Computed values

| Formula | Space group | Theory | Occupation n_5d per Pt atom | Occupied Pt 5d band center relative to the Fermi level [eV] | Occupation n_3d per Cu atom | Occupied Cu 3d band center relative to the Fermi level [eV] | Occupation n_5s per Sn atom | Occupied Sn 5s band center relative to the Fermi level [eV] |
|---|---|---|---|---|---|---|---|---|
| Pt2CuSn4 | R-3m | DFT-r2SCAN | 9.0 | -4.00 | 9.7 | -3.25 | 1.5 | -7.51 |